First-principles data

compound & symmetry & case & functional & volume per atom [A^3/atom] \\
\hline
Mg2RhAl3 & R-3m, #166 & under 15 GPa pressure & PET-MAD-S 1.6 (machine-learned potential) & 14.6 \\